Simulation summary

With PBEsol ΔSCF on r2SCAN+rVV10 geometries, we obtain for a surface Hf atom (bonded to 6 O, and to Cl of the adsorbate; 1.4 Å below the adsorbate-free surface's top heavy atom; one of 3 alike) beside the adsorbed product of the step HfCl4 → HfCl3* + Cl* on bare, unpassivated (-111) surface of the monoclinic polymorph of HfO2 (θ = 0.76 nm⁻²) (remark: its lab check passed, but had no case like this; its calibration, in a metal, may not carry over; the product may have lower forms; less sure for a transition metal in a compound) a binding energy Eb of the hafnium 4f7/2 level with respect to the vacuum level of the surface without adsorbates (calibrated to one measured line) of 21.31 eV.